Calculated properties

| Compound | Case | Functional | Remark | Result |
|---|---|---|---|---|
| Me-amd adsorbed on Si-terminated IrSi(011) (axes b < a < c) | Me-amd: N,N'-dimethylacetamidinate | RPBE//rev-vdW-DF2 | the same calculation in rev-vdW-DF2 missed its lab check | reaction energy to form it from the gases CH4, NH3 and H2 4.25 eV |
| Cu_6 on clean TaC(100) | putative global minimum, unreacted with the surface | RPBE | the same calculation in r2SCAN+rVV10 missed its lab check | Eb/n relative to isolated adatoms (positive = attractive) 0.75 eV; energy to remove one atom from the cluster as an isolated adatom 1.02 eV; energy per atom relative to the bulk metal 0.53 eV; energy released per atom on forming the adsorbed cluster from free gas-phase atoms (positive if exothermic) 2.51 eV; E_frag (4 + 2 atoms, fragments adsorbed) 1.16 eV; E_frag (3 + 3 atoms, fragments adsorbed) 1.26 eV |
| theta-Al2O3 (100) slab model (space group C2/m, 3 cation layers, no substrate) | indices based on a 11.8 × 2.9 × 5.6 Å unit cell, bare surfaces | r2SCAN on r2SCAN+rVV10 geometries | not checked against measurements | E_surf (mean of both faces) 1.1 J/m^2; energy relative to the bulk α (corundum, R-3c) phase 442.6 meV per cation; energy of the crystal that it was cut from relative to the bulk α (corundum, R-3c) phase 54.6 meV per cation; absolute electrostatic potential energy difference between the vacuum regions on either side of the slab 2.66 eV |
| underdense amorphous InGaZnO4 of density 5.24 g/cm³ | O atom (bonded to 1 In, 1 Ga and 1 Zn; 2.07 Å from the defect) at an O vacancy holding two H (charge +2; as one H on metal and a hydroxyl; the missing O was bonded to 2 Ga and 2 Zn; nearest metals Ga at 1.8 Å, Ga at 1.9 Å, Zn at 2.6 Å, Zn at 3.4 Å and Zn at 3.6 Å) | r2SCAN | such values missed their lab check; a learned potential made the glass; includes a lasting rearrangement of the glass | ¹⁷O quadrupolar coupling constant C_Q 3.28 MHz; quadrupolar asymmetry 0.38 |
| the gas-phase reaction MoCl5 + Si(OCH3)(OSiH3)3 → Mo(CH3O)Cl4 + SiCl(OSiH3)3 | second reactant: a molecular model of a methoxy group; surface modeled: silica | ωB97M-V//ωB97X-D3(BJ) | - | Eckart-barrier tunneling enhancement factor at the highest saddle point at 100 °C 1; Eckart-barrier tunneling enhancement factor at the highest saddle point at 200 °C 1; Eckart-barrier tunneling enhancement factor at the highest saddle point at 300 °C 1; Eckart-barrier tunneling enhancement factor at the highest saddle point at 400 °C 1 |
| gaseous WCl4S in the saturated vapor over solid W4Cl16S4 | molecular crystal, space group P21/c, 2 formula units per primitive cell | PBE0-D4//rev-vdW-DF2 | the same calculation in rev-vdW-DF2 missed its lab check on differences between like compounds; melting and decomposition are ignored | vapour-phase mole fraction at the temperature where the vapour pressure reaches 1 Torr 1 |
| first transition state in the aqueous cleavage of the Si-O bond of Si(OSi(OH)3)2(OH)-OSi(OH)3 (a cluster model of SiO2) by water | 3 further explicit waters, in pure water, associative path; at this point: Si-O forms and H transfer | ωB97M-V/SMD//B3LYP-D4 | - | Wiberg index of the scissile Si–O bond to the leaving group 0.63; intrinsic atomic orbital (IAO) charge on the Si center 1.88 e; leaving-oxygen IAO charge -1.02 e; WBI of the forming Si–O bond 0.44 |
| model SiOCH: methylated a-SiO2, 2.8 Si-CH3 nm⁻², 1.4 OH nm⁻² | reaction Mo(CO)6 → Mo(CO)5* + CO, cell footprint 1.45 nm² | rev-vdW-DF2//r2SCAN+rVV10 | r2SCAN+rVV10 missed its lab check on barriers; one patch of a glass that a learned potential made; the slab may have a lower form | activation barrier relative to the adsorbed state 1.35 eV; saddle-point energy relative to the isolated reactants 0.86 eV |
| Ga adatom on a free-standing 1H-NbS2 monolayer containing a single top-layer S vacancy | - | r2SCAN+rVV10 on rev-vdW-DF2 geometries | not checked against measurements; noisy, as this method makes the sheet falsely magnetic | crossing barrier from the upper face to the lower face, with the landed adatom as initial state 2.96 eV; crossing barrier from the lower face to the upper face, with the landed adatom as initial state 3.28 eV |
| gas-phase Pb(OH)⁺ production via e⁻ + Pb(OH)2 → Pb(OH)⁺ + OH + 2e⁻ | - | ωB97M-V//ωB97X-D3(BJ) | not checked against measurements | thermochemical reaction threshold ΔE(0 K) 10.35 eV |
| H interstitial in 1:1:2 (In:Ga:Zn) amorphous In-Ga-Zn oxide | realization no. 5 of the 162-atom cell, electron chemical potential at the CBM, atomic reference ½H2 | HSE06 | a learned potential made the glass; not checked against measurements; includes a lasting rearrangement of the glass | lowest formation energy over all sites for a hydroxyl next to two trapped electrons at charge -1 0.49 eV |
| the reaction CH3NC(CH3)(O)NCH3* → Me-amd* + O* on Ni(111) | Me-amd: N,N'-dimethylacetamidinate | rev-vdW-DF2 | - | length of the breaking C-O bond in the transition state 1.66 Å; ν‡ (magnitude of the imaginary frequency, fixed slab) 352 cm-1; transition-state net Bader charge of the adsorbate -1.20 e; ZPVE correction to the forward barrier height -0.04 eV |